DFT results

Crystal	Space group	Case	Method	Work function [eV]
cubic TiIr intermetallic	Pm-3m, #221	(111) surface, outermost layer Ir, subsurface Ti	DFT (r2SCAN)	4.79
BaCu6As2	P4/mmm	(101) surface, ending in As over Cu	DFT (r2SCAN)	4.07